When an Al vacancy in BeAl2SiN4 (I-42m, tetragonal) is calculated with r²SCAN with HSE06 band edges, the unpaired-electron count n_unp at a net charge of -2 is 1 and the unpaired-electron count n_unp at a net charge of -3 is 0.00. We ran r²SCAN+rVV10 with HSE06 band edges on a Sn antisite on the S site in β-tin monosulfide (Cmcm, orthorhombic) (remark: further charges may be stable; By its imaginary polar vibration the perfect crystal would distort at 0 K, and these numbers are for the undistorted form) and found that its unpaired-electron count n_unp at a net charge of +4 is 0.00, its unpaired-electron count n_unp at a net charge of +2 is 0.00, its unpaired-electron count n_unp at a net charge of 0 is 0.00, its unpaired-electron count n_unp at a net charge of -1 is 1 and its unpaired-electron count n_unp at a net charge of -2 is 0.00. When an Al-for-Si substitution in NaCaSiO3(OH) (P21, monoclinic) is calculated with r²SCAN with HSE06 band edges (remark: further charges may be stable), the unpaired-electron count n_unp at a net charge of 0 is 1 and the unpaired-electron count n_unp at a net charge of -1 is 0.00. When a Zn antisite on the Ta site in zinc tantalate (ZnTa2O6) (Pbcn, orthorhombic) (Wyck. 4c, x/a = 0, y/b = 0.78, z/c = 0.25) is calculated with r²SCAN with HSE06 band edges (remark: further charges may be stable), the unpaired-electron count n_unp at a net charge of -2 is 1 and the unpaired-electron count n_unp at a net charge of -3 is 0.00. We ran r²SCAN+rVV10 with HSE06 band edges on a Fe-for-In substitution in In7AlP8 (F-43m, cubic) (4a site at (0, 0, 0)) and found that its unpaired-electron count n_unp at a net charge of 0 is 5 and its unpaired-electron count n_unp at a net charge of -1 is 4. When a F vacancy in BaZr2F10 (C2/c, monoclinic) (frac. coords [0.15, 0.21, 0.07], Wyckoff symbol 8f) is calculated with r²SCAN with HSE06 band edges, the unpaired-electron count n_unp at a net charge of +1 is 0.00, the unpaired-electron count n_unp at a net charge of 0 is 1 and the unpaired-electron count n_unp at a net charge of -1 is 0.00. When a Ba-for-Cs substitution in Cs4Mg3H10 (Cmce, orthorhombic) (frac. coords [0, 0.05, 0.36], Wyckoff symbol 8f) is calculated with r²SCAN with HSE06 band edges (remark: further charges may be stable), the unpaired-electron count n_unp at a net charge of +1 is 0.00 and the unpaired-electron count n_unp at a net charge of 0 is 1. When a Mg-for-Sc substitution in Y3ScO6 (R-3, rhombohedral) (3a site at (0, 0, 0)) is calculated with r²SCAN with HSE06 band edges, the unpaired-electron count n_unp at a net charge of +1 is 0.00, the unpaired-electron count n_unp at a net charge of 0 is 1 and the unpaired-electron count n_unp at a net charge of -1 is 0.00.